## orthorhombic ZnPd<sub>2</sub>AuO<sub>6</sub> (Cmmm)
DFT (r2SCAN) results
mean Bader atomic volume of zinc: 9.7 Å³
mean Bader atomic volume of palladium: 12.0 Å³
mean Bader atomic volume of gold: 16.7 Å³
mean Bader atomic volume of oxygen: 10.6 Å³

## rhombohedral Ba<sub>3</sub>PaO<sub>6</sub> (R-3)
DFT (r2SCAN) results
mean Bader atomic volume of barium: 26.7 Å³
mean Bader atomic volume of protactinium: 15.8 Å³
mean Bader atomic volume of oxygen: 18.3 Å³

## triclinic C<sub>14</sub>H<sub>18</sub>N<sub>4</sub>O<sub>12</sub>Zn (P-1)
r2SCAN+rVV10 results
mean Bader atomic volume of nitrogen: 12.4 Å³
mean Bader atomic volume of hydrogen: 3.9 Å³
mean Bader atomic volume of zinc: 9.1 Å³
mean Bader atomic volume of carbon: 7.9 Å³
mean Bader atomic volume of oxygen: 16.0 Å³

## KH2PO4 (Cc)
DFT (r2SCAN) results
mean Bader atomic volume of potassium: 20.3 Å³
mean Bader atomic volume of hydrogen: 1.2 Å³
mean Bader atomic volume of phosphorus: 2.9 Å³
mean Bader atomic volume of oxygen: 17.7 Å³

## monoclinic Pu<sub>4</sub>C<sub>2</sub>Br<sub>5</sub> (C2/m)
r2SCAN+rVV10 results
mean Bader atomic volume of plutonium: 21.2 Å³
mean Bader atomic volume of carbon: 13.1 Å³
mean Bader atomic volume of bromine: 32.3 Å³

## monoclinic MnAu<sub>8</sub>Zn<sub>2</sub> (C2/m)
DFT (r2SCAN) results
mean Bader atomic volume of manganese: 11.1 Å³
mean Bader atomic volume of gold: 18.8 Å³
mean Bader atomic volume of zinc: 11.2 Å³

## Sc3IrPd2 (P4/mmm)
DFT (r2SCAN) results
mean Bader atomic volume of scandium: 10.4 Å³
mean Bader atomic volume of iridium: 25.3 Å³
mean Bader atomic volume of palladium: 24.0 Å³

## LaTiN2 (P4/nmm)
DFT (r2SCAN) results
mean Bader atomic volume of lanthanum: 21.2 Å³
mean Bader atomic volume of titanium: 7.9 Å³
mean Bader atomic volume of nitrogen: 14.2 Å³

## RbAg3ZrSe4 (P-43m)
r2SCAN+rVV10 results
mean Bader atomic volume of rubidium: 30.1 Å³
mean Bader atomic volume of silver: 26.7 Å³
mean Bader atomic volume of zirconium: 14.8 Å³
mean Bader atomic volume of selenium: 37.1 Å³

## perovskite Ti<sub>3</sub>AlC
DFT (r2SCAN) results
mean Bader atomic volume of titanium: 11.2 Å³
mean Bader atomic volume of aluminum: 24.7 Å³
mean Bader atomic volume of carbon: 14.0 Å³

## monoclinic SrMg<sub>3</sub>Au (P2<sub>1</sub>/m)
DFT (r2SCAN) results
mean Bader atomic volume of strontium: 21.1 Å³
mean Bader atomic volume of magnesium: 20.0 Å³
mean Bader atomic volume of gold: 47.0 Å³

## rhombohedral ordered HgTe<sub>0.5</sub>S<sub>0.5</sub> (R3m)
r2SCAN+rVV10 results
mean Bader atomic volume of mercury: 27.6 Å³
mean Bader atomic volume of tellurium: 37.1 Å³
mean Bader atomic volume of sulfur: 27.8 Å³

## rhombohedral SrAg<sub>3</sub>S<sub>3</sub> (R-3)
DFT (r2SCAN) results
mean Bader atomic volume of silver: 20.7 Å³
mean Bader atomic volume of strontium: 18.4 Å³
mean Bader atomic volume of sulfur: 27.0 Å³

## monoclinic RbPa<sub>3</sub>S<sub>6</sub> (P2<sub>1</sub>/m)
r2SCAN+rVV10 results
mean Bader atomic volume of rubidium: 26.4 Å³
mean Bader atomic volume of protactinium: 20.4 Å³
mean Bader atomic volume of sulfur: 28.4 Å³

## rhombohedral Ca<sub>4</sub>LaY<sub>3</sub>Se<sub>8</sub> (R-3m)
r2SCAN+rVV10 results
mean Bader atomic volume of calcium: 13.7 Å³
mean Bader atomic volume of lanthanum: 22.4 Å³
mean Bader atomic volume of yttrium: 16.4 Å³
mean Bader atomic volume of selenium: 34.3 Å³

## Na2LiTlBr4 (Cmcm)
r2SCAN+rVV10 results
mean Bader atomic volume of sodium: 9.6 Å³
mean Bader atomic volume of lithium: 3.6 Å³
mean Bader atomic volume of thallium: 32.1 Å³
mean Bader atomic volume of bromine: 41.4 Å³

## tetragonal Mn<sub>3</sub>Si<sub>4</sub> (I4/mmm)
DFT (r2SCAN) results
mean Bader atomic volume of manganese: 10.7 Å³
mean Bader atomic volume of silicon: 11.0 Å³

## LiNd2Si2 (P4/mbm)
DFT (r2SCAN) results
mean Bader atomic volume of lithium: 4.2 Å³
mean Bader atomic volume of neodymium: 25.2 Å³
mean Bader atomic volume of silicon: 32.3 Å³

## cubic Rb<sub>4</sub>KHg<sub>3</sub>F<sub>12</sub> (Im-3m)
DFT (r2SCAN) results
mean Bader atomic volume of rubidium: 28.4 Å³
mean Bader atomic volume of potassium: 17.1 Å³
mean Bader atomic volume of mercury: 16.8 Å³
mean Bader atomic volume of fluorine: 16.9 Å³

## orthorhombic MgCuIn (Pnma)
DFT (r2SCAN) results
mean Bader atomic volume of magnesium: 7.5 Å³
mean Bader atomic volume of copper: 20.5 Å³
mean Bader atomic volume of indium: 30.8 Å³

## hexagonal BaNiCuSi (P-6m2)
DFT (r2SCAN) results
mean Bader atomic volume of barium: 28.6 Å³
mean Bader atomic volume of nickel: 16.5 Å³
mean Bader atomic volume of copper: 16.2 Å³
mean Bader atomic volume of silicon: 20.5 Å³

## tetragonal Sm<sub>4</sub>Si<sub>2</sub>O<sub>7</sub>Se<sub>3</sub> (I4<sub>1</sub>/amd)
DFT (r2SCAN) results
mean Bader atomic volume of samarium: 16.1 Å³
mean Bader atomic volume of silicon: 2.8 Å³
mean Bader atomic volume of oxygen: 13.7 Å³
mean Bader atomic volume of selenium: 30.1 Å³

## monoclinic La<sub>3</sub>Au<sub>4</sub>Al<sub>2</sub> (C2/m)
DFT (r2SCAN) results
mean Bader atomic volume of lanthanum: 22.3 Å³
mean Bader atomic volume of gold: 30.9 Å³
mean Bader atomic volume of aluminum: 11.8 Å³

## tetragonal Pt<sub>5</sub>Zn<sub>4</sub>Ga (P4/mmm)
DFT (r2SCAN) results
mean Bader atomic volume of platinum: 18.3 Å³
mean Bader atomic volume of zinc: 10.3 Å³
mean Bader atomic volume of gallium: 10.2 Å³

## NiTiWO6 (P-31c)
r2SCAN+U results
mean Bader atomic volume of nickel: 9.3 Å³
mean Bader atomic volume of titanium: 6.7 Å³
mean Bader atomic volume of tungsten: 8.5 Å³
mean Bader atomic volume of oxygen: 12.0 Å³

## cubic K<sub>2</sub>LiZnF<sub>6</sub> (Fm-3m)
DFT (r2SCAN) results
mean Bader atomic volume of potassium: 17.0 Å³
mean Bader atomic volume of lithium: 3.0 Å³
mean Bader atomic volume of zinc: 7.3 Å³
mean Bader atomic volume of fluorine: 13.5 Å³

## tetragonal Ti<sub>3</sub>Ni<sub>4</sub>Al (P4/mmm)
DFT (r2SCAN) results
mean Bader atomic volume of titanium: 9.7 Å³
mean Bader atomic volume of nickel: 16.6 Å³
mean Bader atomic volume of aluminum: 8.2 Å³

## tetragonal Sn<sub>3</sub>AsP<sub>2</sub> (I4/mmm)
DFT (r2SCAN) results
mean Bader atomic volume of tin: 20.4 Å³
mean Bader atomic volume of arsenic: 24.6 Å³
mean Bader atomic volume of phosphorus: 23.8 Å³

## tetragonal Nb<sub>2</sub>TeSe<sub>8</sub> (I422)
r2SCAN+rVV10 results
mean Bader atomic volume of niobium: 12.9 Å³
mean Bader atomic volume of tellurium: 37.1 Å³
mean Bader atomic volume of selenium: 28.0 Å³

## orthorhombic Tb<sub>2</sub>ReC<sub>2</sub> (Pnma)
DFT (r2SCAN) results
mean Bader atomic volume of terbium: 16.5 Å³
mean Bader atomic volume of rhenium: 22.0 Å³
mean Bader atomic volume of carbon: 14.3 Å³

## tetragonal Y<sub>2</sub>Ni<sub>3</sub>ZnSn<sub>4</sub> (P-4m2)
DFT (r2SCAN) results
mean Bader atomic volume of yttrium: 16.9 Å³
mean Bader atomic volume of nickel: 17.1 Å³
mean Bader atomic volume of zinc: 16.4 Å³
mean Bader atomic volume of tin: 23.6 Å³

## monoclinic C<sub>6</sub>H<sub>10</sub>O<sub>5</sub> (P2<sub>1</sub>)
r2SCAN+rVV10 results
mean Bader atomic volume of carbon: 6.6 Å³
mean Bader atomic volume of hydrogen: 4.7 Å³
mean Bader atomic volume of oxygen: 15.9 Å³